{"compound": "C2H5* dissociation to C2H4* + H* at the (10-15) surface of ruthenium", "method": "rev-vdW-DF2", "remark": "this method missed its lab check", "forward activation barrier from the adsorbed reactant [eV]": 0.10}